First-principles data

A neutral O interstitial in VAu (P4/nmm) (32-atom cell, from the pure elements) was studied in HSE06 (remark: doubtful: it includes the strain energy of another functional's geometry), where its formation enthalpy equals 2.10 eV.
Within HSE06, a GdZnPO(11-20) slab (R-3m) (9.7 Å thin film) is found to have an electron affinity (EA) of 2.48 eV.
Pb on the Sn site (site 1 of 2) in ordered Sn0.25Si0.25Ge0.5 (Pmc2_1) (1 in every 8 substituted) was studied in optB88-vdW (remark: doubtful: it includes the strain energy of another functional's geometry), where its substitution energy E_sub equals 0.49 eV.
Within HSE06, the (010) surface plane of thallium iron bromide (TlFeBr3) (Pnma) (5.7 Å thin film) is found to have a theoretical energy band gap of 2.43 eV.
Within SG4, an intermetallic MoIr8(100) slab (I4/mmm) (8.1 Å thin film) is found to have a WF of 4.75 eV.
Within PBEsol, neutral antisite Y on the In sublattice in intermetallic YAuIn (P31m) (27 atoms per supercell) is found to have a near-Fermi-level density of states (DOS, window half-width ≈ 0.4 eV) of 0.467 states/eV per atom.
F on the O site (site 2 of 2) in jimboite (Mn3B2O6) (1 in every 24 substituted) was studied in r²SCAN (remark: not the ground state), where its substitution energy E_sub equals 1.87 eV.
MgV4S8 (F-43m) was studied in r2SCAN+rVV10, where its maximum site-projected spin moment equals 1.483 μB.